First-principles data

Task: estimate the r²SCAN+rVV10 result for Ga2GeSb (space group I-42d, no. 122).
Answer: density of states at the Fermi energy including spin-orbit interaction 0.45 per eV per atom

Q: What does r²SCAN give for Y8C3Te2 (space group P-1)?
A: The density of states at the Fermi energy including spin-orbit interaction is 0.52 per eV per atom.

Task: estimate the r²SCAN result for AcPt2Si2 (space group P4/nmm, no. 129).
Answer: density of states at the Fermi energy including spin-orbit interaction 0.50 per eV per atom

Task: estimate the r²SCAN result for Nb3VSn2C2 (space group P3m1).
Answer: density of states at the Fermi energy including spin-orbit interaction 0.52 per eV per atom